Computed values

- Ni4Al3Si (21-31) in R3, slab: large: BEEF-vdW, on RPBE's structures E_ads(Cl) from BEEF-vdW -1.42 eV, BEEF-vdW adsorption energy of OH -1.31 eV, BEEF-vdW adsorption energy difference E_ads(Cl) − E_ads(OH) -0.11 eV